r2SCAN predicts that P substituting for Se (PSe) in Fe2 O1 Se2 Sr1 (Pmmn, No. 59) (1 in 8) (remark: not the ground state) has a ΔE$_{sub}$ of 1.3 eV.

r2SCAN predicts that Li2 O3 Ta1 (C2/m, No. 12) has a cell volume per atom of 10 Å^3/atom.

HSE06 gives In substituting for Ti (InTi) in lithium niobate-type magnesium metatitanate (1 in 8) (remark: doubtful: it includes the strain energy of another functional's geometry) a ΔE$_{sub}$ of 8.1 eV.

SCAN gives Si substituting for Bi (SiBi) in Bi1 Ti3 (Pm$\bar{3}$n, No. 223) (1 in 8) an electronic density of states near the Fermi level (within about 0.4 eV) of 1.318 states/eV per atom.

PBEsol predicts that a neutral Li vacancy defect (VLi) (6-fold site) in Cl4 Cr1 Li2 (C2/c, No. 15) (28-atom cell) (remark: not the ground state; doubtful) has a calculated widest band gap in the vicinity of the Fermi level of 0.358 eV.

HSE06 gives In4HfSn2O12 (P1) (remark: doubtful: it includes the strain energy of another functional's geometry) a mixing energy relative to In$_{4}$Sn$_{3}$O$_{12}$ and In$_{4}$Hf$_{3}$O$_{12}$ in the P1 structure of -7.278 meV/atom.

optB88-vdW predicts that Nb substituting for Ti (NbTi) (site 1 of 3) in Sn2 Ti5 (C2/m, No. 12) (1 in 20) has an electronic density of states near the Fermi level (within about 0.4 eV) of 1.213 states/eV per atom.

PBEsol gives a (0001) film of Sc4Co2Au (about 14 Å thick (on the ordered crystal's own axes), with Y for the outermost Sc) a calculated energy band gap of 0.0 eV.